DFT results

With r2SCAN+rVV10, we obtain for a Ge atom (in GeH; bonded to H, and to 4 Ta of the surface) of reacted GeH4 (split into GeH (on Ta) and 3 × H (on Ta)) on adsorbate-free Ta (110) facet (coverage 0.81 per nm²) (remark: other products may be lower) a d(Ge–H) of 1.53 angstrom, a shortest Ge(adsorbate)–Ta(surface) bond length of 2.56 angstrom, a d_max(Ge–Ta_surf) of 2.92 angstrom and a height relative to the topmost heavy atom of the surface before adsorption of 1.9 angstrom.